Simulation summary

BaAuSn3 [I4mm], (100) surface, 5.0 Å film; HSE12+SOC; vacuum work function: 4.08 eV
cubic Cu6SnO8 [Fm-3m], neutral O_i defect, 30-atom cell, from the pure elements; HSE06 (remark: doubtful: it includes the strain energy of another functional's geometry); defect formation energy: 1.78 eV